Calculated properties

Q: What does r2SCAN+rVV10 give for V (110) bonded to LaScO3 (100) (orthorhombic perovskite structure)?
A: The spacing is 1.41 Å.

Q: What does r2SCAN+rVV10 give for the Cmcm NiB (111)/P-4m2 Ga2AsP (100) [zincblende (110)] interface (remark: this method failed a lab check: work of separation)?
A: The work of separation is 1.54 J/m².

Q: What does r2SCAN meta-GGA give for TiGe2(010)/Ge(001) contact with P dopant atoms on interfacial Ge sites (at a coverage of 1.24 × 10¹⁴ atoms cm⁻²) (remark: the contact is strongly strained; an idealized interface; this method failed its lab check)?
A: The energy relative to the main interface site (in place of Ge, in the third atomic layer of TiGe2) is 0.18 eV and the energy relative to the main interface site (in place of Ge, in the interior of TiGe2) is 0.40 eV.

Q: What does r2SCAN+rVV10 with HSE06 band edges give for Fm-3m PbTe (100) covered by Ia-3 In2O3 (100)?
A: The valence offset (film less substrate) is -2.80 eV.

Task: estimate the r2SCAN with HSE06's opening result for a-SiO2/largely crystalline HfO2 with a mixed SrO_x–NdO_x layer (75% Sr, 25% Nd) (remark: a learned potential made the glass; 4f levels left out).
Answer: calculated slab gap 4.764 eV

Q: What does r2SCAN+rVV10 give for the R-3m Ti5Al2C3 (0001)/P6/mmm YCu5 (10-10) interface?
A: The work of separation is 3.55 J/m², the shortest distance across is 2.29 Å and the contact potential is 0.47 eV.

Task: estimate the r2SCAN+rVV10 with HSE06 band edges result for Pnma NaMgF3 (001) covered by Cc Cu2SiSe3 (010).
Answer: valence offset (film less substrate) 6.36 eV and conduction offset (film less substrate) -1.84 eV

Q: What does r2SCAN+rVV10 give for bilayer La2PBr2?
A: The work of separation is 0.204 J/m², the shear stiffness is 10.1 GPa/nm and the gap between the layers' outermost nuclei is 3.049 Å.

Q: What does r2SCAN+rVV10 give for the Pn-3m SiC2N4 (110)/Pm-3m PbTiO3 (110) interface?
A: The work of separation is 1.31 J/m², the shortest distance across is 1.60 Å and the interface dipole is 1.26 eV.

Q: What does HSE06 hybrid DFT give for F-43m ZnSe(110) on F-43m ZnS(110)?
A: The valence offset (film less substrate) is 0.72 eV.

Q: What does r2SCAN+rVV10 give for the Im-3m W (100)/P3121 Te (10-10) interface (remark: this method failed a lab check: work of separation)?
A: The work of separation is 3.37 J/m².

Task: estimate the r2SCAN+rVV10 with HSE06 band edges result for F-43m YPtSb (110) covered by Pnma MoO3 (100).
Answer: valence offset (film less substrate) -3.33 eV and conduction offset (film less substrate) -0.77 eV

Q: What does r2SCAN meta-GGA give for an YIr2/AlSb (110) Schottky junction?
A: The interface energy is 0.64 J/m².

Task: estimate the r2SCAN+rVV10 with HSE06 band edges result for P4/nmm SnO (001) covered by F-43m AlP (100).
Answer: valence offset (film less substrate) -0.29 eV and conduction offset (film less substrate) 1.73 eV

Task: estimate the r2SCAN meta-GGA result for S in place of Ge at the interface of NiGe(001) on Ge(001) (1.03×10¹⁴ per cm²) (remark: the contact is strongly strained; an idealized interface; this method failed its lab check).
Answer: energy relative to the main interface site (in place of Ge, in the interior of Ge) 2.15 eV, energy relative to the main interface site (in place of Ge, in the seventh atomic layer of Ge) 1.91 eV, energy relative to the main interface site (in place of Ge, in the third atomic layer of Ge) 0.72 eV, energy relative to the main interface site (in place of Ge, in the first atomic layer of Ge) 0.16 eV, energy relative to the main interface site (as an interstitial, in the interface) -0.02 eV and energy relative to the main interface site (in place of Ge, in the interface) 0.02 eV

Q: What does r2SCAN+rVV10 give for the Fm-3m SrF2 (110)/Fm-3m Cu (110) interface (remark: this method missed its lab check)?
A: The electronic permittivity of the film along the normal is 2.18.

Task: estimate the r2SCAN+rVV10 with HSE06 band edges result for Fm-3m NaH(100) on Pmc21 AlGaN2(100) [wurtzite (11-20)].
Answer: valence offset (film less substrate) -1.64 eV and conduction offset (film less substrate) -1.13 eV

Task: estimate the r2SCAN+rVV10 result for the Fm-3m ScSe (100)/P-3m1 Nd2O3 (0001) interface.
Answer: shortest distance across 1.99 Å and interface dipole 0.37 eV

Q: What does r2SCAN+rVV10 with HSE06 band edges give for Pnnm PtO2(110) on P63/mmc MoS2(0001)?
A: The valence offset (film less substrate) is -1.02 eV and the conduction offset (film less substrate) is -0.35 eV.

Q: What does r2SCAN+rVV10 give for the P6/mmm YbSi2 (11-20)/Fd-3m ScNi2 (111) interface?
A: The work of separation is 3.39 J/m², the shortest distance across is 2.22 Å and the contact potential is -0.72 eV.

Q: What does r2SCAN+rVV10 give for the R-3m PtCoO2 (0001)/Pnma GeS (100) interface?
A: The shortest distance across is 2.29 Å and the interface dipole is 1.51 eV.

Q: What does r2SCAN+rVV10 give for Co(0001) on C(111) (diamond structure) (remark: this method failed its lab check)?
A: The work of separation is 2.03 J/m², the work of adhesion (at most twice the metal's surface energy) is 2.03 J/m² and the contact angle is 102 degrees.
In experiments on Co on C (graphite), the work of adhesion is 3.2 J/m² (1773 K, liquid metal, not carbon-saturated, wetting angle).

Q: What does r2SCAN+rVV10 give for Pm-3m LaPd3(110) on P42/nmc HfO2(100)?
A: The shortest distance across is 2.28 Å and the interface dipole is 0.94 eV.

Q: What does r2SCAN meta-GGA give for a TiCu/InGaAs2 (001) Schottky junction?
A: The interface energy is -0.32 J/m².

Q: What does r2SCAN+rVV10 give for the Pbcn Mo2C (010)/R-3m B6P (10-11) interface?
A: The shortest distance across is 1.63 Å and the interface dipole is -1.36 eV.

Task: estimate the r2SCAN+rVV10 with HSE06 band edges result for Pm-3m ZrRu (110)/P213 ZrOS (110) (remark: this method failed a lab check: a barrier's change between two metals on one substrate).
Answer: electron barrier 0.56 eV and hole barrier 2.92 eV

Q: What does HSE06 hybrid DFT give for the CaF2/Si(111) heterojunction with P replacing an interfacial Si atom (at a coverage of 1.95 × 10¹⁴ atoms cm⁻²) (remark: an idealized interface; this method failed its lab check)?
A: The segregation energy (from the interior of Si) is -0.31 eV.

Task: estimate the r2SCAN+rVV10 result for Cr (110) bonded to Y2O3 (110) (bixbyite structure).
Answer: spacing 1.49 Å

Q: What does r2SCAN+rVV10 give for P63/mmc V2AlC(10-10) on P3m1 CuScS2(11-20) (remark: this method failed a lab check: work of separation)?
A: The work of separation is 1.19 J/m².

Task: estimate the r2SCAN meta-GGA result for the CaMg/a-HfO2 interface (remark: a learned potential made the glass).
Answer: work function of the parted electrode 2.841 eV

Task: estimate the r2SCAN+rVV10 with HSE06 band edges result for single-layer MoSi2N4 contacted by RuAl (110) (remark: this method failed a lab check: a barrier's change between two contacts, against spectra).
Answer: electron barrier 0.624 eV and hole barrier 1.753 eV

Task: estimate the r2SCAN with HSE06 band edges result for a TaRh3/SiGe (110) Schottky junction (remark: this method failed its lab check).
Answer: electron barrier 0.82 eV and hole barrier 0.22 eV